DFT results

Formula  System  Theory  Remark  Result
Si(100) 2×1 with each dimer OH-capped on one atom and H-capped on the other, the OH-capped atoms all on the same side of the row  etch step (*Si)2(*SiH)Si(OH) + HF(g) → (*Si)2SiF(OH) + *SiH2 (HF breaking the Si-Si dimer bond), surface area of 1.18 nm² per cell  ωB97M-V//r²SCAN+rVV10  not checked against measurements  adsorption energy before reaction (negative if bound) -0.66 eV; reaction energy (from the separated reactants to the product) -1.58 eV
cubic diamond (C)  substitutional Br impurity, optimal growth conditions for doping, Br at -1.08 eV and C at 0.12 eV on a chemical-potential scale where the pure elements are 0  r²SCAN with HSE06 band edges  not converged with the cell's size; an unsure finite-size correction; not checked against measurements  formation energy with Fermi level at valence band top (charge +3) 14.97 eV; formation energy with Fermi level at valence band top (charge +2) 15.35 eV
bare Ru(0001)  reaction Ru(EtCp)(NC4H4) → Ru(EtCp)* + NC4H4* (Ru(EtCp)(NC4H4) = (ethylcyclopentadienyl)(pyrrolyl)ruthenium) at a full inhibitor layer of (dimethylamino)trimethylsilane (bound by SiMe3(NMe2) → SiC5H14N* + ½ H2; 1.9 per nm²), 1.57 nm² cell, gas at 10 Pa  transition-state theory on optB88-vdW//r²SCAN+rVV10  not checked against measurements; from a constrained structure, not a true saddle; the inhibitors move aside, over an unknown barrier; the top may be a constrained point on the way into the layer; with estimated vibrations  log10 of the rate constant of the reaction from the adsorbed state in s⁻¹ (250 °C) 8.7
an isolated pair of neutral Fe and Cu atoms  lowest electronic state found, head-on collision, by centre-of-mass energy  scalar-relativistic ωB97M-V  not checked against measurements  distance of closest approach (at 1 eV) 1.793 Å; distance of closest approach (at 3 eV) 1.660 Å; distance of closest approach (at 10 eV) 1.437 Å; distance of closest approach (at 30 eV) 1.203 Å; distance of closest approach (at 100 eV) 0.949 Å; distance of closest approach (at 300 eV) 0.728 Å
dissociation of SiCl₃N(C(CH₃)(NCH₃))(CH₃)* into Me-amd* and SiCl₃* on Si-terminated CoSi₂(111)  Me-amd: N,N'-dimethylacetamidinate  harmonic transition-state theory on RPBE//rev-vdW-DF2  only an estimate, as no saddle converged  log10 of the backward rate constant in s⁻¹ (300 °C, per site at unit coverages) -5.1; log10 of the reaction probability per collision from the gas (300 °C) -22.6
noncrystalline SiO₂ surface with 4.1 OH per 100 Å²  etch step (*O)SiF3 + H2O(g) + H2O(g) → *OH + H2O(g) + SiF3(OH)(g) (H2O breaking the last Si-O back bond, with a second H2O as the proton's relay; once the site has reacted with 2 HF), initial d(Si-F) = 1.56, 1.57, 1.57 Å and d(Si-O) = 1.60 Å at the reacting Si, 1.60 Å bond broken, cell area 1.45 nm²  HSE06-D3(BJ)//r²SCAN+rVV10  r2SCAN+rVV10 missed its lab check on barriers; one patch of a glass that a learned potential made; one site of one small amorphous model; the surface is metastable, as it has a lower form  activation barrier (from the adsorbed state) 0.75 eV; transition-state energy (relative to the separated reactants) -0.42 eV; reverse barrier (from the adsorbed products) 0.31 eV; overall barrier (largest rise from any state to a later one, desorption included) 1.32 eV
amorphous Al₂O₃ capacitor with W(110) electrodes and 6.2 excess O atoms per nm²  Al atom (bonded to 4 O at 1.69 to 1.81 Å; 5.4 Å into the amorphous Al2O3 from the electrode's outer plane) in a stack  r²SCAN ΔSCF  atoms' shifts narrowly missed their lab check; one small model of the interface; the stack has a lower, rebuilt form; the oxide's binding energies are probably too high  core-level Al 2p binding energy (from the Fermi level, calibrated to one measured line) 74.99 eV
Zn(C₂H₅)₂ adsorbed on the Mo(110) surface  -  RPBE//rev-vdW-DF2  the same calculation in rev-vdW-DF2 missed its lab check; some starts fell apart, so it may be short-lived  adsorption energy (negative if bound) -0.44 eV; formation energy (against Zn(s), CH4(g) and H2(g)) 3.33 eV
bare Si0.5Ge0.5(100), with buckled dimers (p(2×2))  Si atom (in H2ISi; bonded to 2 H and I, and to Ge of the surface) of reacted SiH2I2 (split into H2ISi (on Ge and Si) and I (on Si)), coverage 0.82 per nm²  r²SCAN ΔSCF on r²SCAN+rVV10 geometries  its lab check passed, but had no case like this; one random arrangement of the alloy; other products may be lower  initial-state part of the Si 2p3/2 shift (relative to the substrate's own line) 1.08 eV
non-crystalline Ta₂O₅ with 4.7 surface OH groups per square nanometer  bis(ethylcyclopentadienyl)ruthenium adsorbed on a full inhibitor layer of (dimethylamino)trimethylsilane (bound by SiMe3(NMe2) + H* → SiC3H9* + C2H7N; 3.9 per nm²), less one molecule per cell,, A = 1.27 nm² per cell  r²SCAN+rVV10  not checked against measurements; crowded by its periodic images; one patch of a glass that a learned potential made; the slab has a lower form  molecular adsorption energy (negative if bound) -0.72 eV
a-In–Ga–Zn–O with cation ratio In:Ga:Zn = 1:1:2  O atom (bonded to 1 In, 1 Ga and 2 Zn at 1.87 to 2.17 Å), quenched sample no. 2, free of defects  r²SCAN with semicore states  such values missed their lab check; a learned potential made the glass; the sign means little, as η is near 1  quadrupole coupling C_Q of ¹⁷O 2.02 MHz
diffusion of the Cu self-interstitial along the metastable form of the coincidence interface of Al-terminated θ-CuAl2(001) with Ta-terminated WC-type TaN(0001)  matched at 3:15 surface cells, rotated by 15°, TaN strained by 0.1% and -3.7%  RPBE  the same calculation in r2SCAN missed its lab check; an idealized interface; may depend on the cell's width; the clean interface may be only metastable  migration barrier (along [010]) 0.64 eV; migration barrier (along [-100]) 0.64 eV; migration barrier in the easiest direction minus the bulk's 0.04 eV; migration barrier in the easiest direction minus the bulk's, plus the segregation energy -0.97 eV